Hf(CH3O)(MeCp) adsorbed on Si-terminated HfSi(210) (axes b < c < a); rev-vdW-DF2; C-O bond length within the adsorbate: 1.43 Å